Calculated properties

Compound; Space group; Case; Theory; Result
orthorhombic MgCdZn₃Te₅ (100) surface; Imm2; 8.8 Å thin film; HSE06 hybrid DFT; ionization energy 5.82 eV
monoclinic WAl₄; Cm; Pb(Al) center (site 4 of 7), site fraction 1/24; BEEF-vdW; density of states within about 0.4 eV of the Fermi level 0.272 states/eV per atom
tetragonal TaB₂ (110) surface; I4₁/amd; 11.2 Å thin film; r2SCAN meta-GGA; density of states within about 0.2 eV of the Fermi level 0.246 states/eV per atom
Cs₂LaAgI₆; -; (10-10)-cut slab, about 7 Å thick, with bromine in place of the outermost iodine; HSE06 hybrid DFT; electron affinity 2.01 eV